Simulation summary

With Boltzmann equation in PET-MAD, on a structure that the potential relaxed and DFT didn't, we obtain for As4 K6 Mg3 S13 (space group R3c, rhombohedral) (temperature: 300) an isotropic average of the lattice thermal conductivity κ$_{l}$ at 300 K from MLP-based BTE calculations of 0.33 W/mK, a largest principal value of the lattice thermal conductivity tensor at 300 K (machine learning interatomic potential, phonon BTE) of 0.36 W/mK, a lattice thermal conductivity along the least conductive direction at 300 K (BTE, machine-learned potential) of 0.32 W/mK, a max/min LTC anisotropy at 300 K (MLIP-BTE) of 1.13, an isotropic average of κ$_{l}$ at 300 K in the absence of isotopic disorder (MLFF-based Boltzmann transport calculation) of 0.34 W/mK and a phonon ⟨Γ/ω⟩ at 300 K (MLIP, BTE) of 7.27 %.
With Boltzmann equation in PET-OMat, on a structure that the potential relaxed and DFT didn't, we obtain for Mg4NiO5 (space group R-3m) (temperature: 300) an isotropic average of the lattice thermal conductivity κ$_{l}$ at 300 K from MLP-based BTE calculations of 16.74 W/mK, an isotropic average of κ$_{l}$ at 300 K in the absence of isotopic disorder (MLFF-based Boltzmann transport calculation) of 18.34 W/mK, a phonon ⟨Γ/ω⟩ at 300 K (MLIP, BTE) of 1.11 %, a 4-phonon scattering normalised by total scattering for heat-transporting modes at 300 K (phonon Boltzmann equation, MLFF) of 9.4 % and a thermal-conductivity-weighted median phonon mean free path at 300 K from the BTE with a machine-learning interatomic potential of 18.1 nm.
Calculations on Al1 Ge1 O6 Ta1 (space group P4$_{2}$nm, tetragonal) (temperature: 300) with Boltzmann equation in PET-MAD, on a structure that the potential relaxed and DFT didn't yield an isotropic average of the lattice thermal conductivity κ$_{l}$ at 300 K from MLP-based BTE calculations of 12.06 W/mK, a largest principal value of the lattice thermal conductivity tensor at 300 K (machine learning interatomic potential, phonon BTE) of 12.78 W/mK, a lattice thermal conductivity along the least conductive direction at 300 K (BTE, machine-learned potential) of 10.62 W/mK, a max/min LTC anisotropy at 300 K (MLIP-BTE) of 1.20, an isotropic average of κ$_{l}$ at 300 K in the absence of isotopic disorder (MLFF-based Boltzmann transport calculation) of 12.13 W/mK and a phonon ⟨Γ/ω⟩ at 300 K (MLIP, BTE) of 1.46 %.
With Boltzmann equation in PET-OMat, on a structure that the potential relaxed and DFT didn't, we obtain for Dy$_{2}$O$_{3}$ (dysprosium sesquioxide) (space group P-3m1, trigonal) (temperature: 300) an isotropic average of the lattice thermal conductivity κ$_{l}$ at 300 K from MLP-based BTE calculations of 4.18 W/mK, a largest principal value of the lattice thermal conductivity tensor at 300 K (machine learning interatomic potential, phonon BTE) of 4.20 W/mK, a lattice thermal conductivity along the least conductive direction at 300 K (BTE, machine-learned potential) of 4.16 W/mK, a max/min LTC anisotropy at 300 K (MLIP-BTE) of 1.01, an isotropic average of κ$_{l}$ at 300 K in the absence of isotopic disorder (MLFF-based Boltzmann transport calculation) of 4.19 W/mK and a phonon ⟨Γ/ω⟩ at 300 K (MLIP, BTE) of 4.00 %.